crystal, space group, method, result
Mo2Mn2CuAl2B2, Cmmm, r2SCAN meta-GGA, bulk modulus 164 GPa
ScSbF6, P2_1, r2SCAN+rVV10, formation enthalpy -3.34 eV/atom